DFT results

According to DFT-PBEsol, Ge6Si5Sn (Pmm2) (-1% strain applied along the [100] axis) has a longest distance from Ge to its first shell of neighbours of 2.609 Å and a mean transverse strain of 0.204 %.

According to DFT-r2SCAN, germanium oxide (GeO2) (Pccn) (+1.5% biaxial strain parallel to (001)) has a longest distance from Ge to its first shell of neighbours of 1.755 Å and a strain normal to the (001) plane of -2.055 %.

At the DFT-PBE level, MoGeSi (P21/m) (+2% uniaxial strain along [100]) shows a longest distance from Ge to its first shell of neighbours of 3.089 Å and a mean transverse strain of -0.440 %.

At the DFT-r2SCAN level, Ge5Si11 (Pm) (-2% biaxial strain parallel to (010)) shows a longest distance from Ge to its first shell of neighbours of 2.413 Å and a strain normal to the (010) plane of 0.951 %.

At the DFT-PBEsol level, Sn3GeO8 (C2/m) (+1% biaxial strain in the (001) plane) shows a longest distance from Ge to its first shell of neighbours of 1.940 Å and a strain normal to the (001) plane of -1.222 %.

At the DFT-PBEsol level, GeSi7 (Pmm2) shows a longest distance from Ge to its first shell of neighbours of 2.396 Å.

According to DFT-PBEsol, SnGeSc2Sb2S8 (C222) (+1.5% biaxial strain in the (001) plane) has a longest distance from Ge to its first shell of neighbours of 2.884 Å and a strain normal to the (001) plane of -1.208 %.

According to DFT-PBE, GeSi3Ti3Zr (Pm) (-1.5% biaxial strain parallel to (001)) has a longest distance from Ge to its first shell of neighbours of 2.824 Å and a strain normal to the (001) plane of 1.380 %.

At the DFT-r2SCAN level, GeO4Si (Imm2) shows a longest distance from Ge to its first shell of neighbours of 1.731 Å.

According to DFT-PBEsol, Ge4Ni2PdPt (Pm) (-2.4% biaxial strain parallel to (001)) has a longest distance from Ge to its first shell of neighbours of 2.825 Å and a strain normal to the (001) plane of 2.730 %.

At the DFT-r2SCAN level, IrNiGeSi (Pmc21) shows a longest distance from Ge to its first shell of neighbours of 2.790 Å.

According to DFT-PBE, Ge2NiPt3Si2 (Pm) (+0.8% biaxial strain parallel to (010)) has a longest distance from Ge to its first shell of neighbours of 2.870 Å and a strain normal to the (010) plane of -0.967 %.

At the DFT-r2SCAN level, ZrTi9Ge6 (Amm2) shows a longest distance from Ge to its first shell of neighbours of 3.105 Å.

At the DFT-PBEsol level, GeNi3PtSi3 (Pm) (+3% biaxial strain parallel to (010)) shows a longest distance from Ge to its first shell of neighbours of 2.516 Å and a strain normal to the (010) plane of -4.293 %.

At the DFT-r2SCAN level, GeNV3 (Cmcm) (at a pressure of 5 GPa) shows a longest distance from Ge to its first shell of neighbours of 2.541 Å and a change in volume of -2.308 %.

At the DFT-PBEsol level, C3GePb4 (Amm2) (-2% strain applied along the [001] axis) shows a longest distance from Ge to its first shell of neighbours of 2.592 Å and a mean transverse strain of 0.697 %.